Within rev-vdW-DF2//r2SCAN+rVV10, OH on the (0001) face of β-Si3N4 carrying 6.0 Si–H and 6.0 NH per square nanometre (coverage 0.67 per nm², reacted: its O on 1 Si, H came loose from the slab, and in the surface 1 Si-H bond opened) (remark: not checked against measurements; other products may be lower) is found to have a reactive chemisorption energy, gas-phase reference (negative = exothermic) of -1.82 eV.
SiH2(NHtBu)2 adsorbed on bare rutile TiO2(110) (coverage 0.65 per nm², reacted: its Si on 1 O, rearranged, and in the adsorbate 1 Si-H bond opened and 1 N-H bond formed) was studied in r2SCAN+rVV10 (remark: not checked against measurements; electrons probably enter the slab's conduction band, so it's sensitive to the cell and method; depends on the slab's thickness; other products may be lower), where its reactive chemisorption energy, gas-phase reference (negative = exothermic) equals -2.64 eV.